When CO on CH3-passivated amorphous SiO2 with 4.1 Si-bound CH3 groups per square nanometre (coverage 0.69 per nm², intact) is calculated with rev-vdW-DF2//r2SCAN+rVV10 (remark: not checked against measurements; one small patch, and a learned potential made the glass), the adsorption energy (negative if bound) is -0.20 eV.